Simulation summary

According to r2SCAN + SOC, ordered Na0.5Li0.5CdCl3 (R3) has a valence spin splitting of 11 meV and a conduction spin splitting of 0.00 meV.
According to r2SCAN + SOC, SrHf7O15 (P1) has a valence spin splitting of 0.00 meV, a conduction spin splitting of 24 meV and a conduction spin splitting coefficient α of 0.15 eV Å.